Calculated properties

[TM] Mo3WSe8 (space group P-6m2, hexagonal), Cl substitutional on Se (ClSe) (site 2 of 4), 12.5% Cl-doped (remark: doubtful: the moment doesn't fit the electron count, so bands are partly filled on this k-mesh): total magnetic moment per cell = 0.815 μ_B, largest local spin magnetic moment μ_spin = 0.653 μ_B
[DFT-PBEsol] chalcopyrite InAgS2 (space group I-42d, tetragonal), Mo substitutional on In (MoIn), substituted fraction x = 1/8: total magnetic moment per cell = 1.072 μ_B, largest local spin magnetic moment μ_spin = 0.742 μ_B
[r2SCAN+rVV10] Ag2BeSiSe4 (space group I-4, tetragonal), Mn substitutional on Ag (MnAg) (site 1 of 2), 6.25% Mn-doped (remark: doubtful: the moment doesn't fit the electron count, so bands are partly filled on this k-mesh): total magnetic moment per cell = 4.25 μ_B, largest local spin magnetic moment μ_spin = 4.058 μ_B
[DFT-PBEsol] monoclinic Gd2O3 (space group C2/m, monoclinic), Ce substitutional on Gd (CeGd) (site 2 of 3), substituted fraction x = 1/12 (remark: doubtful): total magnetic moment per cell = 77.61 μ_B, largest local spin magnetic moment μ_spin = 6.768 μ_B
[r2SCAN+rVV10] K2NaYI6 (space group R3), S substituting for I (site 2 of 2), 1 in 18: total magnetic moment per cell = 1 μ_B, largest local spin magnetic moment μ_spin = 0.641 μ_B
[BEEF-vdW] RbBC4N4 (space group I41/a), Si substituting for B, 1 in 4: total magnetic moment per cell = 1 μ_B, largest local spin magnetic moment μ_spin = 0.165 μ_B
[DFT-PBEsol] monoclinic zinc tungstate, substitutional B on the Zn site, 1 in 4: total magnetic moment per cell = 1 μ_B, largest local spin magnetic moment μ_spin = 0.396 μ_B
[MS0] Sn2Sr3O7 (space group Cmcm, orthorhombic), Ag substitutional on Sr (AgSr) (8-fold site), substituted fraction x = 1/6: total magnetic moment per cell = 1 μ_B, largest local spin magnetic moment μ_spin = 0.328 μ_B
[DFT-r2SCAN] Ca₄IrO₆ (space group #167), Bi-for-Ir substitution, 1 in 4: total magnetic moment per cell = 2 μ_B, largest local spin magnetic moment μ_spin = 0.576 μ_B
[DFT-PBEsol] KMnCl3 (space group P-1), Fe substituting for Mn, 1 in 6: total magnetic moment per cell = 1 μ_B, largest local spin magnetic moment μ_spin = 4.166 μ_B
[DFT-PBEsol] Sr3HfGe2O9 (space group P-3m1), Ga substituting for Ge, 1 in 6 (remark: doubtful: the moment doesn't fit the electron count, so bands are partly filled on this k-mesh): total magnetic moment per cell = 0.855 μ_B, largest local spin magnetic moment μ_spin = 0.046 μ_B
[BEEF-vdW] Ga6N2P3As (space group P3m1, trigonal), Si substitutional on As (SiAs), substituted fraction x = 1/4 (remark: doubtful: the moment doesn't fit the electron count, so bands are partly filled on this k-mesh): total magnetic moment per cell = 0.556 μ_B, largest local spin magnetic moment μ_spin = 0.077 μ_B
[DFT-r2SCAN] monoclinic YKRb2F6, neutral Y vacancy (VY), 40-atom simulation cell: total magnetic moment per cell = 3 μ_B, largest local spin magnetic moment μ_spin = 0.439 μ_B
[r2SCAN+D4] delafossite InAgO2 (space group R-3m, rhombohedral), Cd substitutional on In (CdIn), substituted fraction x = 1/7 (remark: doubtful): total magnetic moment per cell = 1 μ_B
[DFT-PBEsol] ZnCu2GeTe4 (space group I-42m, tetragonal), Ta substitutional on Ge (TaGe), substituted fraction x = 1/4 (remark: doubtful): total magnetic moment per cell = 0.474 μ_B, largest local spin magnetic moment μ_spin = 0.234 μ_B
[DFT-PBEsol] Sc4NiIn3 (space group P4/mmm), Pb substituting for In (site 1 of 2), 1 in 12 (remark: doubtful): total magnetic moment per cell = 3.521 μ_B
[DFT-r2SCAN] Cs2PtCl4 (space group P4/mmm), Cu substituting for Pt, 1 in 4: total magnetic moment per cell = 1 μ_B, largest local spin magnetic moment μ_spin = 0.555 μ_B
[LDA+U] V2Te9 (space group C2/c, monoclinic), neutral interstitial F atom (F_i), 44-atom simulation cell (remark: doubtful: the moment doesn't fit the electron count, so bands are partly filled on this k-mesh): total magnetic moment per cell = 8.39 μ_B, largest local spin magnetic moment μ_spin = 1.811 μ_B
[DFT-r2SCAN] AlLaGeO5 (space group C2/c, monoclinic), neutral La vacancy (VLa), 32-atom simulation cell: total magnetic moment per cell = 3 μ_B, largest local spin magnetic moment μ_spin = 0.724 μ_B
[DFT-r2SCAN] NiPtFe2 (space group I4/mmm, tetragonal), Al substitutional on Fe (AlFe), substituted fraction x = 1/16 (remark: doubtful): total magnetic moment per cell = 53.1 μ_B
[DFT (LDA)] AlIn2P3 (space group P21, monoclinic), neutral In vacancy (VIn) (site 1 of 2), 24-atom simulation cell (remark: doubtful): total magnetic moment per cell = 0.491 μ_B, largest local spin magnetic moment μ_spin = 0.101 μ_B
[DFT-PBEsol] AlNiPdRh (space group F-43m, cubic), neutral Pd-on-Al antisite (PdAl), 32-atom simulation cell (remark: doubtful): total magnetic moment per cell = 7.831 μ_B
[DFT-PBEsol] HfNb3O6 (space group R-3), Lu substituting for Hf, 1 in 4 (remark: doubtful: the moment doesn't fit the electron count, so bands are partly filled on this k-mesh): total magnetic moment per cell = 0.725 μ_B, largest local spin magnetic moment μ_spin = 0.047 μ_B
[DFT-r2SCAN] ZnGaInO4 (space group R3m, rhombohedral), neutral interstitial N atom (N_i), 28-atom simulation cell: total magnetic moment per cell = 1 μ_B, largest local spin magnetic moment μ_spin = 0.540 μ_B
[r2SCAN+rVV10] CoMgLi2F6 (space group R3, rhombohedral), Zn substitutional on Li (ZnLi) (6-fold site), substituted fraction x = 1/8: total magnetic moment per cell = 11 μ_B, largest local spin magnetic moment μ_spin = 2.595 μ_B
[optPBE-vdW] rock-salt MgSe (space group Fm-3m, cubic), Cr substitutional on Mg (CrMg), substituted fraction x = 1/16: total magnetic moment per cell = 4.002 μ_B, largest local spin magnetic moment μ_spin = 3.616 μ_B
[DFT-HSE06] Al5GaP3As3 (space group Pmm2, orthorhombic), neutral Al vacancy (VAl) (site 1 of 5), 24-atom simulation cell (remark: doubtful): total magnetic moment per cell = 0.250 μ_B, largest local spin magnetic moment μ_spin = 0.022 μ_B
[EV93] TiPbLa2O6 (space group R3, rhombohedral), Cu substitutional on Pb (CuPb), substituted fraction x = 1/4: total magnetic moment per cell = 0.998 μ_B, largest local spin magnetic moment μ_spin = 0.455 μ_B
[DFT-r2SCAN] Cs2AgF5 (space group P4/mmm), neutral Ag vacancy, 32-atom cell (remark: doubtful): total magnetic moment per cell = 3 μ_B
[DFT-PBEsol] MgCa2BaSi2O8 (space group P-3, trigonal), Ag substitutional on Ca (AgCa), substituted fraction x = 1/6: total magnetic moment per cell = 1 μ_B, largest local spin magnetic moment μ_spin = 0.366 μ_B
[r2SCAN+D4] ZnAg2SiO4 (space group Pc, monoclinic), As substitutional on O (AsO) (site 1 of 4), substituted fraction x = 1/16: total magnetic moment per cell = 1 μ_B, largest local spin magnetic moment μ_spin = 0.160 μ_B
[DFT-PBEsol] BiCuSeTe, neutral Se-on-Cu antisite (SeCu) in a sheet, 32-atom simulation cell (remark: doubtful: the moment doesn't fit the electron count, so bands are partly filled on this k-mesh): total magnetic moment per cell = 0.776 μ_B, largest local spin magnetic moment μ_spin = 0.091 μ_B